Simulation summary

The (1 0 1) facet of orthorhombic La3SbO7 (Cmcm, no. 63) was studied in r2SCAN, where its ionisation energy equals 5.9 eV.
Within r2SCAN+U, the (21-31) facet of rhombohedral Ho3CrO6 (R-3, no. 148) (remark: 4f levels left out) is found to have an ionisation energy of 4.8 eV.
Within r2SCAN+U+rVV10, the (0 1 0) facet of monoclinic ZnFeSi2O6 (C2/c, no. 15) is found to have an ionisation energy of 5.5 eV.
Within r2SCAN+rVV10, the (1 0 0) facet of cubic SiAs4Te8 (F-43m, no. 216) is found to have an ionisation energy of 4.9 eV.
The (1 0 2) facet of tetragonal ordered Mg0.25Zn0.75Te (I-42m, no. 121) was studied in r2SCAN, where its ionisation energy equals 5.6 eV.
Within r2SCAN, the (10-14) facet of calcite LuBO3 is found to have an ionisation energy of 6.5 eV.
Within r2SCAN, the (11-20) surface of Cd4ZnSe5 (R3m) is found to have an ionisation energy of 6.0 eV.
The (100) surface of RhPS (P213) was studied in r2SCAN, where its ionisation energy equals 5.2 eV.
The (0 1 0) facet of orthorhombic CaB5O7F3 (Cmc21, no. 36) was studied in r2SCAN, where its ionisation energy equals 8.9 eV.
Within r2SCAN, the (010) surface of Li2ZnSnS4 (Pc) is found to have an ionisation energy of 6.5 eV.
Within r2SCAN+rVV10, the (1 0 0) facet of orthorhombic Au2GeTe2S (Cmc21, no. 36) is found to have an ionisation energy of 4.7 eV.
Within r2SCAN+rVV10, the (001) surface of Sr3AlSb3 (Cmce) is found to have an ionisation energy of 3.7 eV.
Within r2SCAN, the (0 1 0) facet of monoclinic BaYF5 (C2/c, no. 15) is found to have an ionisation energy of 7.3 eV.
The (0 1 1) facet of orthorhombic BaY2ZnO5 (Pnma, no. 62) was studied in r2SCAN, where its ionisation energy equals 4.6 eV.
The (01-12) facet of rhombohedral CaSn(BO3)2 (R-3, no. 148) was studied in r2SCAN, where its ionisation energy equals 7.7 eV.
Within r2SCAN, the (110) surface of Al2TeSe2 (I41md) is found to have an ionisation energy of 5.6 eV.
The (110) surface of clinopyroxene CaZnGe2O6 (C2/c) was studied in r2SCAN, where its ionisation energy equals 7.4 eV.
Within r2SCAN, the (01-12) facet of trigonal Ba3SrTa2O9 (P-3m1, no. 164) is found to have an ionisation energy of 5.4 eV.
Within r2SCAN, the (100) surface of AgInAl4Se8 (C2) is found to have an ionisation energy of 6.0 eV.
Within r2SCAN, the (0 0 1) facet of monoclinic Nd2HgO4 (C2/m, no. 12) (remark: 4f levels left out) is found to have an ionisation energy of 6.1 eV.
Within r2SCAN, the (10-14) facet of rhombohedral KHoO2 (R-3m, no. 166) (remark: 4f levels left out) is found to have an ionisation energy of 4.0 eV.
The (0 1 0) facet of orthorhombic ordered Hg0.25Zn0.75Te (Pmn21, no. 31) was studied in r2SCAN+rVV10, where its ionisation energy equals 5.3 eV.
Within r2SCAN, the (1 1 0) facet of pyroxene SrMnGe2O6 is found to have an ionisation energy of 5.0 eV.
Within r2SCAN+rVV10, the (010) surface of Hg2TeS (Cm) is found to have an ionisation energy of 5.4 eV.